First-principles data

Compound; Space group; Functional; Density of states within about 0.2 eV of the Fermi level [states/eV per atom]
tetragonal Ni6GeAs; P4/mmm, No. 123; rev-vdW-DF2; 0.638
hexagonal ZrHfCSe; P-6m2, No. 187; vdW-DF-C09; 0.188